Simulation summary

compound, space group, theory, average volume per atom [Å3/atom]
BaGeSb, Cmcm, r²SCAN+rVV10, 32.1
elpasolite AlF6NaRb2, -, r2SCAN, 14.1